DFT results

- Ir in Fm$\bar{3}$m, no. 225, Hf diffusion by exchange with a vacancy, substituting for Ir, as a complex with a vacant Ir site: r²SCAN Bader charge of Hf (at the transition state) 1.88 e, magnetic moment of Hf (at the transition state) 0.0 μB, relaxation volume (at the transition state) 3.0 Å³, shortest Hf-Ir distance (at the transition state) 2.67 Å
- amorphous oxide of Ga and Zn in the atomic ratio 1:5, Zn atom (neighbours O at 1.87, 1.92, 2.16 and 2.20 Å; nearest metal Zn at 2.84 Å; 4.93 Å from the defect) at an O vacancy (charge +1; the missing O was bonded to 4 Zn; nearest metals Zn at 1.6 Å, Zn at 2.1 Å, Zn at 2.7 Å, Zn at 2.7 Å and Ga at 3.2 Å): r²SCAN (remark: a learned potential made the glass; this form is never the stable one in HSE06) net s spin on the atom (in its PAW sphere) 0.002 electrons, net p spin on the atom (in its PAW sphere) 0.002 electrons, net d spin on the atom (in its PAW sphere) 0.002 electrons
- Si–O bond scission in Si(OH)$_2$F-OSi(OH)$_3$, a molecular model of SiO$_2$, via acidic hydrolysis with H$_3$O⁺ in water, plus 3 explicit H2O, etchant conc. 1 M, proceeding associatively on a path other than the lowest found: LC-ωPBE-D3(BJ)/SMD//B3LYP-D4 (remark: this method missed its lab check; probably too high, as the hydronium must stay beside the bond) Gibbs energy barrier at 25 °C (largest rise from the reactants or any minimum reached first) 79.3 kJ/mol
- amorphous form of Ga$_2$O$_3$, Ga atom (bonded to 4 O at 1.84 to 1.93 Å), quenched, defect-free, sample ID 4: r2SCAN with semicore states (remark: such values missed their lab check; a learned potential made the glass) quadrupole coupling C_Q of ⁷¹Ga -20.0 MHz